{"formula": "gaseous OsBr3", "case": "name: osmium tribromide", "xc": "CCSD(T)//ωB97X-D3(BJ)", "remark": "not checked against measurements", "vertical ionization energy [eV]": 8.87, "adiabatic ionization energy [eV]": 8.44, "vertical electron affinity [eV]": 2.75, "adiabatic electron affinity [eV]": 3.17, "anion vertical detachment energy [eV]": 3.66}